formula; case; theory; remark; core-level Ir 4f7/2 binding energy (from the Fermi level, calibrated to one measured line) [eV]; core-level Ir 4f7/2 binding-energy shift (relative to the substrate's own line) [eV]
bare Ir(111) surface; "surface Ir atom (bonded to 9 Ir, and to N of the adsorbate; 0.2 Å above the adsorbate-free surface's top heavy atom) beside reacted ZrCp(NMe2)3 (split into C9H17N2Zr (on Ir) and C2H6N (on Ir)), areal coverage of 0.98 per square nanometer"; RPBE ΔSCF on r2SCAN+rVV10 geometries; "its lab check passed, but had no case like this; other products may be lower"; 60.91; 0.10